First-principles data

According to DFT-r2SCAN, orthorhombic SnCuBiS$_4$ [Imma] has a compression modulus of 68 GPa.
According to r2SCAN+SOC, trigonal Rb$_2$FrH$_3$ [P-3m1] has an energy separation of the spin-split valence bands of 0.00 meV, a coefficient α of the SOC-induced valence-band spin splitting of 0.00 eV Å, a conduction-band spin splitting Δ$_c$ of 0.00 meV and a linear spin-splitting coefficient of the conduction band of 0.00 eV Å.
According to DFT-r2SCAN, hexagonal InSc$_2$KS$_4$ [P-6m2] has a potassium electric field gradient (V$_{zz}$) of -3.15 ×10²¹ V/m², a K-site field-gradient asymmetry parameter of 0.00, an abs(C$_Q$) for K of 4.60 MHz, a maximum potassium nuclear quadrupole resonance (NQR) frequency of 2.30 MHz, a scandium electric field gradient (V$_{zz}$) of 0.37 ×10²¹ V/m² and a Sc-site field-gradient asymmetry parameter of 0.00.
According to DFT-r2SCAN, monoclinic SnAlY$_2$ [P2$_1$/m] has an avg. Bader vol. (Y) of 18.6 Å³, an avg. Bader vol. (Al) of 28.9 Å³ and an avg. Bader vol. (Sn) of 39.5 Å³.